Calculations on the reaction H2O(g) → OH* + H* (dissociative adsorption) at the two atoms of one dimer (bare Ge and bare Ge) on hydrogen-passivated (2×1) reconstruction of the germanium (001) surface, outside the reaction site (slab model with a 2.56 nm² lateral cell) with transition-state theory on HSE06-D3(BJ)//r2SCAN+rVV10 with a ωB97M-V cluster correction (remark: r2SCAN+rVV10 missed its lab check on barriers) yield a log10 of the rate of crossing the barrier in s⁻¹ (from the gas at 1 Torr, per free site, 300 °C) of 0.1, a log10 of the rate of crossing the barrier in s⁻¹ (from the gas at 1 Torr, per free site, 400 °C) of 0.4, a log10 of the rate of crossing the barrier in s⁻¹ (from the gas at 1 Torr, per free site, 500 °C) of 0.7, a log10 of the rate constant of crossing the barrier in s⁻¹ (from the adsorbed state, 300 °C) of 5.1, a log10 of the rate constant of crossing the barrier in s⁻¹ (from the adsorbed state, 400 °C) of 6.1 and a log10 of the rate constant of crossing the barrier in s⁻¹ (from the adsorbed state, 500 °C) of 6.9.
With ωB97M-V//ωB97X-D3(BJ), we obtain for the gas-phase dissociation CrMe⁻ → Cr + CH3⁻ (remark: not checked against measurements) a dissociation energy at 0 K of 2.45 eV.
With ωB97M-V/SMD//B3LYP-D4, we obtain for the third intermediate in the aqueous cleavage of the Si-N bond of Si(NHSiH3)2(OH)-NHSiH3 (a cluster model of silicon nitride) by water (helped by NH3) (3 further explicit waters, etchant at 1 mol/L, associative path; at this point: adduct) a Si-N Wiberg bond order (bond to the leaving group) of 0.36, an intrinsic atomic orbital charge on the central Si of 1.75 e and an intrinsic atomic orbital charge on the leaving N of -0.94 e.
With r2SCAN ΔSCF on HSE06 geometries, we obtain for an O atom (bonded to 3 Al at 1.72 to 1.89 Å; 3.7 Å from the defect's centre; 2.9 Å into the amorphous Al2O3 from the interface at the Ga face (0001) of GaN) at an O vacancy (charge 0; 2.7 Å into the amorphous Al2O3 from the interface at the Ga face (0001) of GaN) in a stack of Al2O3-on-GaN heterostructure with (0001) substrate orientation (remark: atoms' shifts narrowly missed their lab check; one small model of the interface; the glass has partly ordered) a core-level O 1s binding-energy shift (relative to the mean line inside the amorphous Al2O3 without the defect) of -0.67 eV.
Calculations on the gas-phase dissociation HfCpMe → HfMe + Cp with PBE0-D3(BJ)//ωB97X-D3(BJ) (remark: not checked against measurements) yield a bond dissociation energy at 0 K of 4.38 eV.
Calculations on a Cl atom (in Cl4Ta; bonded to Ta, and to 2 Mo of the surface; one of 2 alike) of the adsorbed product of the step TaCl5 → TaCl4* + Cl* on bare Mo(110) (coverage 0.89 per nm²) with PBEsol ΔSCF on r2SCAN+rVV10 geometries (remark: not checked against measurements; the product may have lower forms) yield a core-level Cl 2p3/2 binding-energy shift (relative to Cl bonded to Ta in gaseous TaCl5, the mean over its unlike such atoms, after adding the adsorbate-free surface's work function) of -1.96 eV.
Calculations on an O atom (bonded to 1 Ga and 3 Zn at 1.87 to 2.12 Å) in amorphous Ga-Zn mixed oxide with a molar Ga-to-Zn ratio of 1:1 (defect-free, melt-quenched sample 1) with DFT (r2SCAN) (remark: such values missed their lab check; a learned potential made the glass) yield a quadrupole coupling C_Q of ¹⁷O of 2.24 MHz and a field-gradient asymmetry η of 0.62.
Calculations on hexagonal wurtzite GaN having Ca on 12.5% of its cation sites and compensating vacancies on 4.17% of its N sites (zero stress, single Ga42Ca6N46 SQS, homogeneous polarization switching via the nonpolar h-BN-like phase) with r2SCAN+rVV10 yield a mean travel of the anions relative to the cations of 1.167 Å and an effective charge of an anion over its travel of -2.99 e.